Computed values

Formula; Case; Functional; Remark; ΔE_B(Zn 2p) with respect to the pristine-film Zn average [eV]
a-InGaZnO4 (low density, 4.75 g/cc); "Zn atom (with a share of the trapped electrons; neighbours O at 1.93, 2.00 and 2.00 Å; nearest metal In at 2.49 Å; 2.43 Å from the defect) at interstitial H (charge -1; as a hydroxyl; nearest metals Zn at 2.4 Å, In at 2.7 Å, In at 2.8 Å, Zn at 2.9 Å and In at 2.9 Å)"; r2SCAN ΔSCF; "not checked against measurements; a learned potential made the glass; metals trap two of the electrons, and in HSE06 such forms are almost never as stable as charge +1; includes a lasting rearrangement of the glass; without the cell's charged background, about 0.2 eV higher per unit of positive charge"; -0.34